First-principles data

With PBEsol, we obtain for Zn3HgTe4 (P-43m) an ω_max(Γ) of the simulation cell of 180.3 cm^-1 and an enthalpy of mixing ΔH_mix from the F-43m end members HgTe and ZnTe of 10.32 meV per atom.

With PBE, we obtain for K4Li2AsP (Amm2) an ω_max(Γ) of the simulation cell of 495.7 cm^-1, an enthalpy of mixing ΔH_mix from the Cmcm end members K2LiAs and K2LiP of 0.446 meV per atom, a Hill shear modulus of 8.83 GPa and a Hill-averaged Young's modulus of 22.60 GPa.

With r2SCAN, we obtain for Cd6S4TeSe (C222) an ω_max(Γ) of the simulation cell of 277.0 cm^-1 and an enthalpy of mixing ΔH_mix from the I-4m2 end members Cd3S2Se and Cd3S2Te of 1.344 meV per atom.

Calculations on Ge2ZrTiO6 (I4mm) with MACE-MPA-0 (machine-learned potential) yield an ω_max(Γ) of the simulation cell of 845.0 cm^-1.